Simulation summary

At the r2SCAN level, ScNbN₂ (No. 194) shows an atomic volume of 10.8 A^3/atom. According to r2SCAN, Ba₅Cu₄₀P₂₀Cl (No. 87) (no spin) has an atomic volume of 15.4 A^3/atom.